formula, symmetry, system, functional, remark, result, measured
intermetallic SrPdZnSn2, -, "(100)-oriented slab, about 9 Å thick, orientation given in the ordered crystal's axes, with platinum in place of the outermost palladium", DFT-LDA, -, work function 3.75 eV, -
(100) intermetallic MgPdGa surface, #107, 6.5 Å thin film, r2SCAN meta-GGA, -, calculated band gap 0.00 eV, -
ordered BiSbSe1.5Te1.5, -, "I substituting for Se (3-fold site) in a sheet, 1 in every 6 substituted", LAK, doubtful: it includes the strain energy of another functional's geometry, substitution energy -0.05 eV, -
(11-20) intermetallic MgSc2Au4In surface, #166, 4.7 Å thin film, r2SCAN meta-GGA, -, surface energy 1.05 J/m2, -
(110) intermetallic Au3Ag2 surface, #139, 6.1 Å thin film, HSE06 hybrid DFT, -, calculated band gap 0.00 eV, -
intermetallic La2Rh4CuSn3, #115, "neutral Rh-site vacancy (site 1 of 3), 30-atom host supercell", DFT (PBEsol), -, density of states within about 0.4 eV of the Fermi level 0.630 states/eV per atom, -
Y2NiZn, P4/mmm, "(110) surface, 7.2 Å film", DFT (PBEsol), -, surface energy 1.24 J/m2, -
intermetallic Nb3Ir, #223, "Ga substituting for Ir, 1 in every 8 substituted", r²SCAN+SOC, -, substitution energy 1.04 eV, -
(11-20) ordered AlP0.25As0.75 surface, #156, 4.0 Å thin film, r²SCAN+rVV10, -, calculated band gap 2.40 eV, -
ordered La4AlSbSe1.5S0.5, #12, -, HSE12s, doubtful: it includes the strain energy of another functional's geometry, energy of mixing from La4AlSbSe2 and La4AlSbS2 in the P2/m structure 1.178 meV/atom, -
scandium indium aluminum nitride Sc3InAl2N6, #6, "Zr substituting for Sc (site 2 of 3), 1 in every 6 substituted", r2SCAN meta-GGA, -, calculated widest gap near the Fermi level 1.313 eV; calculated gap between filled and empty levels 0.000 eV, -
LiSrBi, Pnma, "(100) surface, 8.1 Å film", DFT (PBEsol), -, ionization energy 3.69 eV, -
silicon carbide, #160, "two-dimensional structure, 2 ML", HISS, -, calculated smallest direct gap 3.407 eV; hole mass (harmonic mean over directions) 1.396 m_e, "bulk SiC (cubic, F-43m): smallest direct gap 6.0 eV (300 K)"
intermetallic Ru6RhAl7, #123, -, r2SCAN meta-GGA, -, density of states within about 0.4 eV of the Fermi level 0.656 states/eV per atom, -
RhPd8, I4/mmm, "(110) surface, 11.6 Å film", HSE06 hybrid DFT, -, work function 5.08 eV, -
Ga6Se5S, #156, -, r²SCAN+D3(BJ), -, lattice constant a 3.727 Å; lattice constant c 23.96 Å, -